compound; symmetry; system; theory; remark; CBM effective mass [m_e]
AlGa2N3; #9; -1.5% [100] uniaxial strain; PBE; -; 0.22
PbZnO2; #129; +2% biaxial strain parallel to (001); PBE+D3(BJ); -; 0.21
lead metaniobate; #146; -; PBE; -; 4.02
Al5BN6; #156; -; r2SCAN+rVV10; -; 0.36
ordered Sc0.8In0.2N; #166; -; BLYP; -; 0.41
Mg2SnSiN4; I-4; +3% biaxial strain in the (100) plane, other dimensions held; LDA; -; 0.24
LiScO2; R-3m; -; LAK; doubtful; 1.00
Ga3B2N5; #119; [001], [110] shear strain component = +3%; r²SCAN; -; 0.34
In2Al3B3N8; #6; -; r²SCAN; -; 0.33
hafnium germanate; #115; -; BLYP; -; 0.25
ScLaO3; #155; -; PBEsol; -; 0.90
ordered Sc0.5Al0.5N; #156; -; PBE; -; 1.10
BAl5N5P; #156; +1.6% [0001] uniaxial strain; PBEsol; -; 0.64
Ba3CdP2O; #123; at the lattice parameters of Ba3ZnP2O; PBE; -; 0.52
Mg2SnSiO6; #8; at the lattice parameters of Mg2SiGeO6; vdW-DF-cx; -; 0.37
In3Al2P5; R3m; +1.2% biaxial strain in the (0001) plane; PBE; -; 0.10